The initial uptake of (1,3-cyclohexadiene)(p-cymene)ruthenium with no inhibitor on amorphous Si3N4 with 4.3 NH2 and 4.3 NH per nm² versus amorphous SiO2 with 4.1 OH per nm² (precursor at 10 Pa) was studied in transition-state theory on optB88-vdW//r2SCAN+rVV10 (no better than guessing on published processes) (remark: r2SCAN+rVV10 missed its lab check on sticking probabilities; first steps on ideal surfaces, not a film's selectivity; one patch of a glass that a learned potential made; the limits are for a further step that takes 1 s or no time; the slab has a lower form; this approach missed its lab check on selectivity; uptake on Si3N4 may be too low; uptake on SiO2 may be too low), where its lower limit of log10 of the uptake rate on Si$_{3}$N$_{4}$ over that on SiO$_{2}$ at 150 °C equals -13.4, its lower limit of log10 of the uptake rate on Si$_{3}$N$_{4}$ over that on SiO$_{2}$ at 250 °C equals -14.5, its lower limit of log10 of the uptake rate on Si$_{3}$N$_{4}$ over that on SiO$_{2}$ at 350 °C equals -14.7, its upper limit of the base-10 logarithm of the uptake rate on Si$_{3}$N$_{4}$ relative to SiO$_{2}$ at 150 °C equals -4.0, its upper limit of the base-10 logarithm of the uptake rate on Si$_{3}$N$_{4}$ relative to SiO$_{2}$ at 250 °C equals -0.3 and its upper limit of the base-10 logarithm of the uptake rate on Si$_{3}$N$_{4}$ relative to SiO$_{2}$ at 350 °C equals 1.7.